{"compound": "CaTi(PO4)2", "space_group": "C2/c", "method": "r2SCAN", "ratio of bulk to shear moduli (K/G)": 1.52, "v_l [km/s]": 6.86, "shear-wave speed c_s [km/s]": 4.06, "v_m [km/s]": 4.50, "Debye temperature θ_D [K]": 583, "minimum lattice thermal conductivity κ_min [W/(m K)]": 1.6}
{"compound": "orthorhombic EuDy2S4", "space_group": "Pnma", "method": "r2SCAN", "ratio of bulk to shear moduli (K/G)": 1.75, "v_l [km/s]": 4.22, "shear-wave speed c_s [km/s]": 2.40, "v_m [km/s]": 2.67, "Debye temperature θ_D [K]": 276, "minimum lattice thermal conductivity κ_min [W/(m K)]": 0.60}
{"compound": "AgCoF6", "space_group": "P-1", "method": "r2SCAN+U+rVV10", "ratio of bulk to shear moduli (K/G)": 1.81, "v_l [km/s]": 3.75, "shear-wave speed c_s [km/s]": 2.12, "v_m [km/s]": 2.35, "Debye temperature θ_D [K]": 302, "minimum lattice thermal conductivity κ_min [W/(m K)]": 0.82}
{"compound": "rhombohedral RbLi2ScBr6", "space_group": "R-3", "method": "r2SCAN+rVV10", "ratio of bulk to shear moduli (K/G)": 1.87, "v_l [km/s]": 2.83, "shear-wave speed c_s [km/s]": 1.58, "v_m [km/s]": 1.76, "Debye temperature θ_D [K]": 166, "minimum lattice thermal conductivity κ_min [W/(m K)]": 0.33}
{"compound": "triclinic C6H4BaN2O5", "space_group": "P-1", "method": "r2SCAN+rVV10", "ratio of bulk to shear moduli (K/G)": 2.82, "v_l [km/s]": 3.92, "shear-wave speed c_s [km/s]": 1.92, "v_m [km/s]": 2.16, "Debye temperature θ_D [K]": 286, "minimum lattice thermal conductivity κ_min [W/(m K)]": 0.86}
{"compound": "tetragonal MoPd5Zn4", "space_group": "P4/mmm", "method": "r2SCAN", "remark": "metallic, and in good metals electrons carry most of the heat", "ratio of bulk to shear moduli (K/G)": 2.36, "v_l [km/s]": 5.12, "shear-wave speed c_s [km/s]": 2.67, "v_m [km/s]": 2.98, "Debye temperature θ_D [K]": 367, "minimum lattice thermal conductivity κ_min [W/(m K)]": 1.0}
{"compound": "monoclinic ordered Hf0.5Ti0.5S2", "space_group": "P2/m", "method": "r2SCAN+rVV10", "ratio of bulk to shear moduli (K/G)": 1.40, "v_l [km/s]": 4.08, "shear-wave speed c_s [km/s]": 2.47, "v_m [km/s]": 2.73, "Debye temperature θ_D [K]": 296, "minimum lattice thermal conductivity κ_min [W/(m K)]": 0.66}
{"compound": "tetragonal ordered Sr0.75Ca0.25Se", "space_group": "P4/mmm", "method": "r2SCAN+rVV10", "ratio of bulk to shear moduli (K/G)": 1.50, "v_l [km/s]": 4.55, "shear-wave speed c_s [km/s]": 2.70, "v_m [km/s]": 2.99, "Debye temperature θ_D [K]": 289, "minimum lattice thermal conductivity κ_min [W/(m K)]": 0.58}
{"compound": "Mg6IrCu5", "space_group": "Cmmm", "method": "r2SCAN", "remark": "metallic, and in good metals electrons carry most of the heat", "ratio of bulk to shear moduli (K/G)": 2.50, "v_l [km/s]": 4.70, "shear-wave speed c_s [km/s]": 2.40, "v_m [km/s]": 2.69, "Debye temperature θ_D [K]": 324, "minimum lattice thermal conductivity κ_min [W/(m K)]": 0.87}
{"compound": "tetragonal ScRuAl5", "space_group": "P4/mmm", "method": "r2SCAN", "remark": "metallic, and in good metals electrons carry most of the heat", "ratio of bulk to shear moduli (K/G)": 1.50, "v_l [km/s]": 7.24, "shear-wave speed c_s [km/s]": 4.30, "v_m [km/s]": 4.76, "Debye temperature θ_D [K]": 552, "minimum lattice thermal conductivity κ_min [W/(m K)]": 1.3}
{"compound": "triclinic Ba13Au2", "space_group": "P-1", "method": "r2SCAN", "remark": "metallic, and in good metals electrons carry most of the heat", "ratio of bulk to shear moduli (K/G)": 1.88, "v_l [km/s]": 1.98, "shear-wave speed c_s [km/s]": 1.10, "v_m [km/s]": 1.23, "Debye temperature θ_D [K]": 93, "minimum lattice thermal conductivity κ_min [W/(m K)]": 0.15}
{"compound": "orthorhombic TiTa2NbB4", "space_group": "Pmm2", "method": "r2SCAN", "remark": "metallic, and in good metals electrons carry most of the heat", "ratio of bulk to shear moduli (K/G)": 1.26, "v_l [km/s]": 7.43, "shear-wave speed c_s [km/s]": 4.62, "v_m [km/s]": 5.09, "Debye temperature θ_D [K]": 679, "minimum lattice thermal conductivity κ_min [W/(m K)]": 1.9}
{"compound": "SrRu(PO4)2", "space_group": "C2/m", "method": "r2SCAN", "ratio of bulk to shear moduli (K/G)": 1.69, "v_l [km/s]": 5.86, "shear-wave speed c_s [km/s]": 3.37, "v_m [km/s]": 3.75, "Debye temperature θ_D [K]": 476, "minimum lattice thermal conductivity κ_min [W/(m K)]": 1.3}
{"compound": "orthorhombic Mg3Ru", "space_group": "Pmmn", "method": "r2SCAN", "remark": "metallic, and in good metals electrons carry most of the heat", "ratio of bulk to shear moduli (K/G)": 2.25, "v_l [km/s]": 5.50, "shear-wave speed c_s [km/s]": 2.90, "v_m [km/s]": 3.25, "Debye temperature θ_D [K]": 374, "minimum lattice thermal conductivity κ_min [W/(m K)]": 0.94}
{"compound": "tetragonal MgCuIn4", "space_group": "I4/mcm", "method": "r2SCAN", "remark": "metallic, and in good metals electrons carry most of the heat", "ratio of bulk to shear moduli (K/G)": 2.25, "v_l [km/s]": 3.58, "shear-wave speed c_s [km/s]": 1.89, "v_m [km/s]": 2.11, "Debye temperature θ_D [K]": 224, "minimum lattice thermal conductivity κ_min [W/(m K)]": 0.52}
{"compound": "rhombohedral ScGaTe2", "space_group": "R-3m", "method": "r2SCAN+rVV10", "remark": "metallic, and in good metals electrons carry most of the heat", "ratio of bulk to shear moduli (K/G)": 1.28, "v_l [km/s]": 3.75, "shear-wave speed c_s [km/s]": 2.32, "v_m [km/s]": 2.56, "Debye temperature θ_D [K]": 252, "minimum lattice thermal conductivity κ_min [W/(m K)]": 0.51}